Within B3LYP-D3(BJ) saddle energies with OrbMol vibrations in Eyring rates, HF/HCOOH at 175 °C and 3000 Pa (remark: the pressure is the additive's, beside 1,000 Pa of HF) is found to have a nitride etch rate via the additive pathway normalized to the total nitride etch rate of 0.99, a base-10 logarithm of the etch rate of the nitride in nm/min of -1.04 and a log₁₀ S (selectivity for nitride) of 6.07.